| Formula | Symmetry | Theory | Remark | ω$_{max}$(Γ) [1/cm] |
|---|---|---|---|---|
| NbZr2C | Cmcm | hybrid DFT (HSE06) | without LO-TO splitting | 513 |